Simulation summary

Formula, Space group, System, Method, Adsorption energy of F by HSE06 [eV]
Sr3Hf2O7, Ccce, (010) slab, the study of adsorption in HSE06 (starting from r2SCAN's structures), 0.89
BaLa2O4, Pnma, (010) surface, the study of adsorption in HSE06 (starting from r2SCAN's structures), -0.271